r²SCAN-D4//ωB97X-D3(BJ) predicts that the gas-phase dissociation tBuF → CH3CF(CH2)CH3 + H (parent molecule: tert-butyl fluoride) (remark: not checked against measurements) has a BDE at 0 K of 4.16 eV.